Computed values

Cd3ZnS4 in P-43m by r2SCAN -> bulk modulus 64 GPa
potassium molybdenum oxide (K₂₄Mo₁₁O₄₅) in P1 by r2SCAN -> bulk modulus 27 GPa
calcium lead copper fluoride (Ca₈PbCu₇F₃₂) in Cmmm by PBEsol -> bulk modulus 73 GPa
Ge₂Pa₃Si₉Y₃ in Imm2 by r2SCAN -> bulk modulus 103 GPa